MACE-MPA-0 (machine-learned potential) gives Ni3Zn3Ga (space group R-3m) a compression modulus of 120 GPa.

DFT-r2SCAN gives Mg6SSe5 (space group P31m) a compression modulus of 52 GPa.

EAM (force field) gives Co5MoTi6 (space group Cmmm) a compression modulus of 128 GPa.

DFT-r2SCAN predicts that Y6AsPSb4 (space group Cmmm) has a compression modulus of 69 GPa.

EAM (force field) predicts that Ta6Co7 (space group R-3m) has a compression modulus of 170 GPa.

SevenNet-0 (machine-learned potential) predicts that Mo4VTa5 (space group P4/mmm) has a compression modulus of 230 GPa.

DFT-r2SCAN predicts that AuPd2Ta (space group Fmmm) has a compression modulus of 222 GPa.

DFT-PBEsol predicts that AuV5 (space group Cmmm) has a compression modulus of 203 GPa.

PET-OMat-S (machine-learned potential) predicts that TiAg4Te4 (space group I-42m) has a compression modulus of 34 GPa.

MEAM (force field) gives Pd2Ni (space group I4/mmm) a compression modulus of 189 GPa.

DFT-PBEsol gives NiCoB2 (space group C2/m) a compression modulus of 304 GPa.

EAM (force field) predicts that Co8Mo (space group I4/mmm) (remark: doubtful: it relaxed to a cell whose proportions differ from the given one's by over 8%) has a compression modulus of 165 GPa.

PET-OMat-S+D3(BJ) (machine-learned potential) gives Be6SeS5 (space group P31m) a compression modulus of 38 GPa.

DFT-PBEsol predicts that Pt2V5Ti (space group P-4m2) has a compression modulus of 228 GPa.

PET-OMat-S (machine-learned potential) predicts that Cu3NiCo3 (space group Imm2) has a compression modulus of 170 GPa.

DFT-PBEsol gives NaKCsP (space group P-3m1) a compression modulus of 10 GPa.

PET-OMat-S (machine-learned potential) gives InMoO4 (space group Cmmm) a compression modulus of 176 GPa.

DFT-PBEsol predicts that Zn2HgS3 (space group Pmm2) has a compression modulus of 72 GPa.

rVV10 gives Cu2Sb2Se5 (space group C2/m) a compression modulus of 33 GPa.

PET-OMAD-S (machine-learned potential) predicts that Rb4CdZnSn2 (space group C2/m) has a compression modulus of 13 GPa.

DFT-PBEsol predicts that Ca4La (space group R-3m) has a compression modulus of 20 GPa.

PET-OMat-S (machine-learned potential) predicts that NiHfSi2 (space group P4/nmm) has a compression modulus of 141 GPa.

r2SCAN+rVV10 gives plumbous iodide (space group Cmc21) a compression modulus of 14 GPa. In the lab, PbI2 (CdI2 type, P-3m1) shows a bulk modulus of 15.44 GPa (298 K, adiabatic, Hill average of single-crystal elastic constants, Brillouin scattering).

SevenNet-l3i5 (machine-learned potential) predicts that ZnAgPS3O (space group P1) has a compression modulus of 29 GPa.

DFT-PBEsol predicts that Ni4CaGe6 (space group I-42m) has a compression modulus of 115 GPa.

rVV10 gives ordered Sn0.6Ge0.4Se2 (space group C2/m) a compression modulus of 36 GPa.

DFT-PBEsol gives Al4CuRu3 (space group P4/mmm) a compression modulus of 195 GPa.

SevenNet-l3i5 (machine-learned potential) gives La4Se3SO4 (space group Cm) a compression modulus of 77 GPa.

PET-OMat-S (machine-learned potential) gives CoSc5 (space group C2/m) a compression modulus of 57 GPa.

EAM (force field) gives Au4Ni (space group I4/m) a compression modulus of 167 GPa.

DFT-PBEsol predicts that CuAgSb (space group P4/nmm) has a compression modulus of 95 GPa.

DFT-HSE06 gives BaPtGaSn2 (space group I4mm) a compression modulus of 67 GPa.